Simulation summary

Calculations on cubic ZrN (#216) with LAK yield a density of states at the Fermi level of 0.308 states/eV per atom and a mean Fermi velocity of 7.257 10⁵ m/s.

With r²SCAN, we obtain for orthorhombic Ba2AsVO6 (#38) a density of states at the Fermi level of 0.202 states/eV per atom and a spin polarisation near the Fermi level of 83.59 %.

With PBEsol, we obtain for orthorhombic MoWO4 (#65) a density of states at the Fermi level of 0.297 states/eV per atom.

With revTPSS, we obtain for hexagonal Mg2Y (#191) a density of states at the Fermi level of 0.706 states/eV per atom and a mean Fermi velocity of 4.531 10⁵ m/s.

Calculations on 3R-NbS2 with optB88-vdW yield a density of states at the Fermi level of 0.990 states/eV per atom and a mean Fermi velocity of 2.318 10⁵ m/s.

Calculations on PbGe9 (C2) with PBEsol yield a density of states at the Fermi level of 0.361 states/eV per atom.

With WC, we obtain for cubic CuNi (#221) a density of states at the Fermi level of 1.504 states/eV per atom, a mean Fermi velocity of 1.850 10⁵ m/s, a spin polarisation near the Fermi level of -61.73 %, a largest spin moment on one atom of 0.139 μB and an energy relative to the CuPt type structure of 70.26 meV/atom.

With PBE, we obtain for hexagonal NbVN2 (#187) a density of states at the Fermi level of 0.304 states/eV per atom and a mean Fermi velocity of 3.167 10⁵ m/s.

Calculations on cubic MoSb (#221) with vdW-DF-cx yield a density of states at the Fermi level of 0.877 states/eV per atom, a mean Fermi velocity of 4.888 10⁵ m/s, a shear modulus (Hill average) of 94.65 GPa, a Young's modulus (Hill average) of 240.8 GPa, an elastic constant C11 of 306.7 GPa and an elastic constant C12 of 110.5 GPa.

Calculations on monoclinic Bi2Cd3Pd3 (#6) with WC yield a density of states at the Fermi level of 0.444 states/eV per atom.

Calculations on HfSnS2Se2 (P2/m) (+1% biaxial strain in the (100) plane) with LDA yield a density of states at the Fermi level of 0.180 states/eV per atom.

Calculations on tetragonal BiAuO2 (#99) (using the AgBiO2 cell parameters) with r²SCAN yield a density of states at the Fermi level of 0.120 states/eV per atom.